First-principles data

LiNi2Al8 [P21/c] / r²SCAN / volume 15 Å³/atom
AgInSnSe4 [I-4] / r2SCAN+rVV10 / density 5.61 g/cm³ / energy above competing phases 6 meV/atom / cohesive energy 3.34 eV/atom
CrO(PO4) [Pnma], double counting: following, bands: r2scan, kelvin: 600, wavelength: 633 / r2SCAN+DMFT at 600 K with no U on the anions, paramagnetic, at long wavelengths / long-wave refractive index by DMFT 2.259
Ba2Cu7(AsO4)6 [P-1] / r2SCAN+U / highest vibration at Γ, without the longitudinal shift 887 cm⁻¹ / share of the strongest infrared line in the strength of all 10 % / strength of the strongest infrared line 2180 km/mol per formula unit / strength per volume of all the infrared lines 42.93 km/mol per Å³ / frequency of the strongest infrared line 768 cm⁻¹
ordered Mn2Ga0.5Al2.5 [C2/m] / r2SCAN, for the best-conducting or the mean polarisation (remark: above a zero of ε1 at 2.15 eV that is too damped to count) / energy of the lowest plasmon for the best-conducting or the mean polarisation 16.96 eV
TlBiS2 [R-3m] / r²SCAN / calculated band gap 0.7 eV [experimental value: band gap 0.4 eV]
Fe6CoSi [R-3m] / r²SCAN / shear modulus 91 GPa / Young's modulus 235 GPa
CaRh4Ge2 [P42/mnm] / r2SCAN, harmonic / root-mean-square displacement of Ge along one axis at 298 K by r2SCAN 0.0722 Å
TaNbB [Cmcm], (111) surface / r2SCAN+rVV10 / surface energy 3.1 J/m2
anti-ThCr2Si2-type La2BiO2 / r²SCAN / least plasma energy over polarisations 0.16 eV / ratio of the second-greatest to the greatest of the three principal plasma energies 1 / share of sunlight that a flat surface absorbs 52 % / transmittance of daylight through a film 200 nm thick 48 % / plasmonic quality −ε1/ε2 at 555 nm 0.00 / reflectance at 555 nm 10 %
Mg4TiN4 [Cmcm] / r²SCAN / magnetic moment 0.0 μB/atom
Sr2PrSbO6 [P21/c] / r²SCAN / density 5.93 g/cm³ / energy above competing phases -19 meV/atom [experimental value: Sr2PrSbO6 (tetragonal): density 6.02 g/cm³]